- magnesia [Fm-3m, cubic], $\mathrm{Au_{Mg}}$ center, charge +1, spin 1, about Oh symmetry, nucleus: Mg with 6 O at 2.07 to 2.14 Å, 3.02 Å from the atom with the most spin, mean of 12 alike: r²SCAN on HSE06 geometries magnesium-25 quadrupole coupling constant eQV_zz/h 1.77 MHz, site spin magnetisation (Voronoi-cell integration) -0.003 electrons